DFT results

crystal & space group & theory & electronic DOS in a window of about ±0.4 eV centered on the Fermi energy [states/eV per atom] & mixing enthalpy with respect to Cmc21 BaSnZnSb$_2$ and Cmc21 SrSnZnSb$_2$ [meV per atom] \\
\hline
BaSrSn2Zn2Sb4 & Cm & LDA & 0.187 & 3.796 \\